We ran r2SCAN on tetragonal RbKCl$_2$F$_2$ in I4mm and found that its K NQCC (absolute value) is 0.597 MHz and its maximum potassium nuclear quadrupole resonance (NQR) frequency is 0.299 MHz.

We ran r2SCAN on tetragonal La$_2$Pd$_3$Zn$_4$Al in P$\bar{4}$m2 and found that its Al NQCC (absolute value) is 5.34 MHz and its maximum aluminum nuclear quadrupole resonance (NQR) frequency is 1.60 MHz.